Calculated properties

Compound & Case & Theory & Remark & Shortest bond from adsorbate Ge to surface N [Å] & Shortest N-H···Cl hydrogen bond length, from surface H to acceptor Cl [Å] & Largest change in Ge–Cl bond distance upon adsorption [Å] \\
\hline
GeCl₄ adsorbate on NH₂/NH-terminated β-Si₃N₄(0001) (6.0 NH₂ nm⁻², 6.0 NH nm⁻²) & molecular adsorbate, areal density 0.67 nm⁻² & r2SCAN+rVV10 & a bond of the surface opens & 1.85 & 2.38 & 0.259 \\